DFT results

| Compound | System | Method | Remark | Vacuum level on the side the polarization points toward minus that on the opposite side [eV] |
|---|---|---|---|---|
| a free-standing (101) film of 8 cation layers cut from polar orthorhombic (Pca21) Hf0.5Zr0.5O2 | polar axis c, Hf and Zr in alternate planes, with 1 H2O taken up on each face per 37 Å² cell | LDA on r2SCAN+rVV10 geometries | not checked against measurements; it may have no barrier to the lower form; sensitive to the arrangement of H; only metastable | -1.69 |
| a free-standing (011) film of 8 cation layers cut from polar orthorhombic (Pca21) HfO2 | polar axis c, with 5 H2O taken up on each face per 37 Å² cell | LDA on r2SCAN+rVV10 geometries | not checked against measurements; some molecules are loosely bound and turn easily; sensitive to the arrangement of H | -2.28 |
| 6-cation-layer free-standing (0001) slab of hexagonal wurtzite AlN (P63mc) | 2×2 cell, with 4 × (NH2⁻ added on the positive face and H⁺ added on the negative face) per 33 Å² cell | LDA on r2SCAN+rVV10 geometries | not checked against measurements; unsure, as the film's gap is nearly or fully closed in r2SCAN+rVV10; sensitive to the arrangement of H | 2.51 |
| unsupported 5-cation-layer (111) slab cleaved from ferroelectric o-ZrO<sub>2</sub> (Pca21) | polar axis c, at +1.5% biaxial strain, with 1 × (OH⁻ added on the positive face and H⁺ added on the negative face) per 47 Å² cell | LDA on r2SCAN+rVV10 geometries | not checked against measurements; sensitive to the arrangement of H | 0.48 |